Formula & System & Method & Shortest Cl-Ru distance [Å] & Bader charge of the Cl solute [e] & Expansion normal to the boundary, relative to the clean one [Å] \\
\hline
Cl-doped (21-31) twin boundary in hcp Ru & taking the place of ruthenium atoms, 1.07 solute atoms per square nanometre & r2SCAN meta-GGA & 2.36 & -0.50 & 0.05 \\